Computed values

Au2SiTe3 (Cmc21, No. 36) by rVV10 → minimum optical phonon frequency ω_min at the Γ point (imaginary modes negative) 20.22 cm-1
In2Ga5P7 (R3m, No. 160) by DFT (PBEsol) → minimum optical phonon frequency ω_min at the Γ point (imaginary modes negative) 37.56 cm-1
Ta5Mo2 (I4/mmm, No. 139) by DFT (PBEsol) (remark: without LO-TO splitting) → highest Γ-point phonon frequency 234 cm-1
HfTi2CN (Imm2, No. 44) by PET-OMat-S (machine-learned potential) → V/N 12.9 Å³/atom
CSi3 (Pmn21, No. 31) by DFT (PBEsol) → near-Fermi-level density of states (DOS, window half-width ≈ 0.2 eV) 0.110 states/eV per atom
CaLaS2 (P4/mmm, No. 123) by HSEsol → calculated band gap 0.00 eV
HfZrGe2As2 (P4mm) by LAK → E_form -0.61 eV per atom
CdSnSiO5 (C2/c), at 16 GPa by HSE06 hybrid DFT → V/N 11.0 Å³/atom
V2In (I4/mmm) by DFT (PBEsol) → bulk elastic modulus 147 GPa
AgAuZnGeTe4 (I-4, No. 82), with the lattice vectors of AgAuCdGeTe4 by HSE06 hybrid DFT → calculated band gap 0.29 eV
Ti2Ir2BiSb (P-4m2), on the lattice of Hf2Ir2BiSb by PBEsol+DMFT → maximum dynamically screened moment of a d shell in the paramagnetic state 0.040 μB, largest unscreened (instantaneous) d-shell local moment 1.581 μB
CuAgGa2S2Se2 (P1) by DFT (PBEsol) → transverse elastic wave velocity in the polycrystal 2.251 km/s, Debye temperature (elastic) 272.0 K
Sr3GaO (Pm-3m, No. 221) by TPSS → near-Fermi-level density of states (DOS, window half-width ≈ 0.2 eV) 0.977 states/eV per atom
RbNa4CuO2Se (P4/mmm, No. 123), with the lattice vectors of KNa4CuO2Se by DFT (PBEsol) → minimum optical phonon frequency ω_min at the Γ point (imaginary modes negative) 61.48 cm-1, orientationally averaged electronic relative permittivity ε_r,∞ 3.737, n_∞ (orientational average) 1.933
MgHgPb2P4 (I-4, No. 82) by DFT-LDA → V/N 26.0 Å³/atom
TaW2N3 (P63mc, No. 186) by HSE06 hybrid DFT → near-Fermi-level density of states (DOS, window half-width ≈ 0.4 eV) 0.552 states/eV per atom